{"formula": "vacuum-separated HfO2 (111) slab containing 2 cation planes and constructed from the non-centrosymmetric orthorhombic structure (space group Pca2_1)", "case": "c as the polar axis, 1 O²⁻ taken from the negative surface and placed on the positive one per 1×2 cell of area 90 Å², polarity that of the as-cut slab", "xc": "r²SCAN on r²SCAN+rVV10 geometries", "remark": "not checked against measurements; the film left that phase as it relaxed, and what it became depends on the search", "surface excess energy per unit area relative to the parent crystal, averaged over both sides [J/m^2]": 1.353, "excess energy over the monoclinic bulk crystal (space group P21/c) [meV per cation]": 1010.1, "per-pair energy of adding charges to the surfaces of the bare film (negative means energetically favourable) [eV]": -0.106, "vacuum level difference between the polar faces (positive minus negative) [eV]": -0.49}